First-principles data

crystal; space group; system; functional; remark; highest-frequency Γ mode without LO–TO splitting [1/cm]
Sc4Au3In; R-3m, No. 166; -; DFT-r2SCAN; without LO-TO splitting; 220
NaSe; C2/m, No. 12; -; DFT-PBEsol; without LO-TO splitting; 260
BaPtBiO6; P312, No. 149; +1% [11-20] uniaxial strain; DFT-r2SCAN; without LO-TO splitting; 636
Zr3RhNi2; P4/mmm, No. 123; -; DFT-PBEsol; without LO-TO splitting; 186
Pt2AgAu; P2/m, No. 10; -; DFT-HSE06; without LO-TO splitting; 198
Si2C3; C2/m, No. 12; -; DFT-PBEsol; without LO-TO splitting; 957
InAl5As4P2; P3m1, No. 156; -; DFT-r2SCAN; without LO-TO splitting; 451
MgZn4SeTe4; Imm2; +1.2% uniaxial strain along [001]; DFT-r2SCAN; without LO-TO splitting; 304
La2YCd; P4/mmm, No. 123; -; DFT-HSE06; without LO-TO splitting; 150
RbSnH; Ama2; on the lattice of KSnH; PET-OMAD-S (machine-learned potential); without LO-TO splitting; 1484
K2MgH3F; Immm, No. 71; -1% equibiaxial strain in (001); DFT-PBEsol; without LO-TO splitting; 1274
SnPbSi2CGe3; Cm; -; PET-MAD-S 1.6 (machine-learned potential); without LO-TO splitting; 674